DFT results

HSE06 on r²SCAN geometries run on amorphous ternary oxide containing indium and gallium in a mole ratio of 2 to 1, O atom (bonded to 4 In; 3.27 Å from the defect) at interstitial H (charge +1; as a hydroxyl; nearest metals In at 2.5 Å, Ga at 2.6 Å, In at 2.6 Å, Ga at 2.8 Å and In at 2.8 Å) (remark: such values missed their lab check; a learned potential made the glass) finished: ¹⁷O quadrupolar coupling constant C_Q = 4.38 MHz
r2SCAN meta-GGA run on amorphous ternary oxide containing indium and gallium in a mole ratio of 1 to 5, O atom (bonded to 3 Ga; 2.58 Å from the defect) at an O vacancy with two H 3.9 and 4.1 Å away (charge 0; as two H on metals; the missing O was bonded to 3 Ga; the metals nearest to the vacant site are Ga at 2.1 Å, Ga at 2.1 Å, Ga at 2.8 Å, Ga at 2.9 Å and Ga at 2.9 Å) (remark: such values missed their lab check; a learned potential made the glass; includes a lasting rearrangement of the glass) finished: ¹⁷O quadrupolar coupling constant C_Q = 5.19 MHz, η (EFG) = 0.58
LAK on r²SCAN geometries run on amorphous In-Zn oxide (In:Zn = 2:1), O atom (bonded to 4 In; 3.71 Å from the defect) at interstitial H (charge -1; as a hydroxyl; nearest metals Zn at 2.4 Å, Zn at 2.5 Å, In at 2.7 Å, In at 2.8 Å and In at 3.0 Å) (remark: such values missed their lab check; a learned potential made the glass; metals trap two of the electrons, and in HSE06 such forms are almost never as stable as charge +1; includes a lasting rearrangement of the glass) finished: ¹⁷O quadrupolar coupling constant C_Q = 2.25 MHz
HSE06 on r²SCAN geometries run on amorphous indium gallium zinc oxide with an atomic ratio of In:Ga:Zn = 1:4:1, O atom (bonded to 3 Ga; 3.54 Å from the defect) at an O vacancy (charge 0; the missing O was bonded to 2 Ga and 1 Zn; nearest metals Zn at 1.3 Å, Ga at 1.5 Å, Ga at 2.9 Å, Ga at 3.2 Å and Ga at 3.3 Å) (remark: such values missed their lab check; a learned potential made the glass) finished: ¹⁷O quadrupolar coupling constant C_Q = 5.54 MHz
r2SCAN meta-GGA run on amorphous indium gallium zinc oxide with an atomic ratio of In:Ga:Zn = 3:2:1, O atom (bonded to 1 Ga and 2 Zn at 1.82 to 1.93 Å), quenched structure 4, no defects (remark: such values missed their lab check; a learned potential made the glass) finished: ¹⁷O quadrupolar coupling constant C_Q = -3.85 MHz, η (EFG) = 0.73
LAK on r²SCAN geometries run on amorphous indium gallium zinc oxide with an atomic ratio of In:Ga:Zn = 5:1:6, O atom (neighbours Zn at 1.94 Å (which has 3 O), Zn at 1.97 Å (4 O), Zn at 1.99 Å (3 O), Zn at 2.03 Å (4 O); 2.61 Å from the defect) at an O vacancy (charge 0; the missing O was bonded to 2 In and 2 Zn; nearest metals In at 1.7 Å, Zn at 1.7 Å, In at 2.4 Å, Zn at 2.7 Å and Zn at 3.1 Å) (remark: such values missed their lab check; a learned potential made the glass) finished: ¹⁷O quadrupolar coupling constant C_Q = -2.01 MHz, η (EFG) = 0.67
HSE06 on r²SCAN geometries run on amorphous ternary oxide containing gallium and zinc in a mole ratio of 5 to 1, O atom (bonded to 2 Ga and 2 Zn at 1.85 to 2.48 Å), quenched structure 6, no defects (remark: such values missed their lab check; a learned potential made the glass) finished: ¹⁷O quadrupolar coupling constant C_Q = 4.89 MHz
r2SCAN meta-GGA run on amorphous Ga-Zn oxide (Ga:Zn = 1:2), O atom (bonded to 1 Ga and 2 Zn; 3.08 Å from the defect) at an O vacancy (charge +2; the missing O was bonded to 3 Zn; nearest metals Zn at 1.8 Å, Zn at 1.9 Å, Ga at 3.0 Å, Ga at 3.1 Å and Ga at 3.2 Å) (remark: such values missed their lab check; a learned potential made the glass; includes a lasting rearrangement of the glass) finished: ¹⁷O quadrupolar coupling constant C_Q = 4.05 MHz, η (EFG) = 0.25
HSE06 on r²SCAN geometries run on amorphous ternary oxide containing gallium and zinc in a mole ratio of 1 to 1, O atom (bonded to 2 Ga and 1 Zn; 2.71 Å from the defect) at interstitial H (charge +1; as a hydroxyl; nearest metals Ga at 2.3 Å, Zn at 2.4 Å, Zn at 2.5 Å, Ga at 2.7 Å and Ga at 2.8 Å) (remark: such values missed their lab check; a learned potential made the glass) finished: ¹⁷O quadrupolar coupling constant C_Q = 5.38 MHz
r2SCAN meta-GGA run on amorphous ternary oxide containing indium and zinc in a mole ratio of 1 to 3, O atom (bonded to 1 In and 3 Zn at 1.95 to 2.48 Å), quenched structure 7, no defects (remark: such values missed their lab check; a learned potential made the glass) finished: ¹⁷O quadrupolar coupling constant C_Q = 4.27 MHz, η (EFG) = 0.53
LAK on r²SCAN geometries run on amorphous ternary oxide containing indium and zinc in a mole ratio of 1 to 5, O atom (bonded to 1 In and 3 Zn; 3.00 Å from the defect) at interstitial H (charge -1; as H on metal; nearest metals Zn at 1.6 Å, Zn at 1.6 Å, Zn at 2.6 Å, Zn at 2.7 Å and Zn at 2.9 Å) (remark: such values missed their lab check; a learned potential made the glass; the structure isn't a minimum in HSE06; usually not the lowest form at this charge; includes a lasting rearrangement of the glass; the sign means little, as η is near 1) finished: ¹⁷O quadrupolar coupling constant C_Q = -0.83 MHz
r2SCAN meta-GGA run on amorphous indium gallium zinc oxide with an atomic ratio of In:Ga:Zn = 4:1:1, O atom (bonded to 3 In and 1 Zn at 2.08 to 2.43 Å), quenched structure 7, no defects (remark: such values missed their lab check; a learned potential made the glass) finished: ¹⁷O quadrupolar coupling constant C_Q = -3.97 MHz, η (EFG) = 0.71
HSE06 on r²SCAN geometries run on amorphous In-Ga-Zn oxide (In:Ga:Zn = 10:1:1), O atom (bonded to 3 In at 2.07 to 2.12 Å) (the higher in coupling of 2 such), defect-free, quenched sample 6 (remark: such values missed their lab check; a learned potential made the glass) finished: ¹⁷O quadrupolar coupling constant C_Q = 2.69 MHz
LAK on r²SCAN geometries run on amorphous Ga2O3, O atom (bonded to 3 Ga; 2.70 Å from the defect) at an O vacancy holding one H (charge -1; as H on metal; the missing O was bonded to 3 Ga; nearest metals Ga at 1.7 Å, Ga at 1.9 Å, Ga at 2.1 Å, Ga at 3.1 Å and Ga at 3.3 Å) (remark: such values missed their lab check; a learned potential made the glass; metals trap two of the electrons; includes a lasting rearrangement of the glass) finished: ¹⁷O quadrupolar coupling constant C_Q = 5.59 MHz
HSE06 on r²SCAN geometries run on amorphous ternary oxide containing gallium and zinc in a mole ratio of 1 to 5, O atom (bonded to 1 Ga and 2 Zn; 2.82 Å from the defect) at an O vacancy with one H 2.3 Å away (charge -1; as H on metal; the missing O was bonded to 2 Ga and 1 Zn; the metals nearest to the vacant site are Ga at 1.6 Å, Ga at 1.8 Å, Zn at 2.5 Å, Zn at 2.9 Å and Zn at 3.3 Å) (remark: such values missed their lab check; a learned potential made the glass; metals trap two of the electrons, and in HSE06 such forms are almost never as stable as charge +1) finished: ¹⁷O quadrupolar coupling constant C_Q = 4.96 MHz
HSE06 on r²SCAN geometries run on amorphous Ga-Zn oxide (Ga:Zn = 2:1), O atom (bonded to 2 Ga and 2 Zn; 2.67 Å from the defect) at interstitial H (charge -1; as H on metal; nearest metals Ga at 1.6 Å, Zn at 1.9 Å, Ga at 3.0 Å, Ga at 3.3 Å and Ga at 3.6 Å) (remark: such values missed their lab check; a learned potential made the glass; usually not the lowest form at this charge; includes a lasting rearrangement of the glass) finished: ¹⁷O quadrupolar coupling constant C_Q = 4.09 MHz
r2SCAN meta-GGA run on am-In2O3, O atom (bonded to 4 In; 3.48 Å from the defect) (the lower in coupling of 2 such) at an O vacancy (charge +2; the missing O was bonded to 3 In; nearest metals In at 2.2 Å, In at 2.3 Å, In at 2.4 Å, In at 3.1 Å and In at 3.2 Å) (remark: such values missed their lab check; a learned potential made the glass) finished: ¹⁷O quadrupolar coupling constant C_Q = -2.50 MHz, η (EFG) = 0.43
r2SCAN meta-GGA run on amorphous indium gallium zinc oxide with an atomic ratio of In:Ga:Zn = 1:2:1, O atom (bonded to 3 Ga at 1.82 to 2.04 Å), quenched structure 7, no defects (remark: such values missed their lab check; a learned potential made the glass) finished: ¹⁷O quadrupolar coupling constant C_Q = 6.17 MHz, η (EFG) = 0.24
r2SCAN meta-GGA run on amorphous indium gallium zinc oxide with an atomic ratio of In:Ga:Zn = 1:3:6, O atom (neighbours Zn at 1.90 Å (which has 4 O), Zn at 1.97 Å (4 O), Zn at 2.00 Å (4 O), Zn at 2.09 Å (5 O); 3.06 Å from the defect) at an O vacancy with one H 4.0 Å away (charge -1; as H on metal; the missing O was bonded to 2 Ga and 2 Zn; the metals nearest to the vacant site are Ga at 1.3 Å, Zn at 1.8 Å, Zn at 2.0 Å, Zn at 3.1 Å and Ga at 3.6 Å) (remark: such values missed their lab check; a learned potential made the glass; metals trap two of the electrons, and in HSE06 such forms are almost never as stable as charge +1; includes a lasting rearrangement of the glass) finished: ¹⁷O quadrupolar coupling constant C_Q = 2.07 MHz, η (EFG) = 0.15
LAK on r²SCAN geometries run on amorphous indium gallium zinc oxide with an atomic ratio of In:Ga:Zn = 2:1:3, O atom (bonded to 1 In, 2 Ga and 1 Zn; 3.51 Å from the defect) at interstitial H (charge +1; as a hydroxyl; nearest metals Zn at 2.3 Å, Ga at 2.5 Å, Ga at 2.6 Å, In at 2.6 Å and In at 2.9 Å) (remark: such values missed their lab check; a learned potential made the glass) finished: ¹⁷O quadrupolar coupling constant C_Q = -1.71 MHz
r2SCAN meta-GGA run on amorphous In-Ga-Zn oxide (In:Ga:Zn = 3:1:1), O atom (bonded to 3 In and 1 Ga at 1.84 to 2.49 Å), defect-free, quenched sample 5 (remark: such values missed their lab check; a learned potential made the glass; the sign means little, as η is near 1) finished: ¹⁷O quadrupolar coupling constant C_Q = 3.59 MHz, η (EFG) = 0.96
r2SCAN meta-GGA run on amorphous indium gallium zinc oxide with an atomic ratio of In:Ga:Zn = 2:1:1, O atom (bonded to 2 In and 1 Zn; 3.25 Å from the defect) at interstitial H (charge -1; as a hydroxyl; nearest metals Zn at 2.4 Å, Zn at 2.4 Å, Ga at 2.8 Å, In at 2.9 Å and Ga at 3.0 Å) (remark: such values missed their lab check; a learned potential made the glass; it may ionize in a larger cell; metals trap two of the electrons, and in HSE06 such forms are almost never as stable as charge +1) finished: ¹⁷O quadrupolar coupling constant C_Q = 4.93 MHz, η (EFG) = 0.35
HSE06 on r²SCAN geometries run on amorphous ternary oxide containing indium and zinc in a mole ratio of 1 to 2, O atom (bonded to 4 Zn at 1.95 to 2.02 Å), quenched structure 4, no defects (remark: such values missed their lab check; a learned potential made the glass) finished: ¹⁷O quadrupolar coupling constant C_Q = -2.48 MHz
r2SCAN meta-GGA run on amorphous ternary oxide containing indium and gallium in a mole ratio of 1 to 1, O atom (bonded to 2 In and 2 Ga; to 1 In and 2 Ga without the defect; 4.00 Å from the defect) at interstitial H (charge +1; as a hydroxyl; nearest metals Ga at 2.5 Å, In at 2.7 Å, In at 2.7 Å, Ga at 2.8 Å and In at 3.1 Å) (remark: such values missed their lab check; a learned potential made the glass) finished: ¹⁷O quadrupolar coupling constant C_Q = 3.56 MHz, η (EFG) = 0.49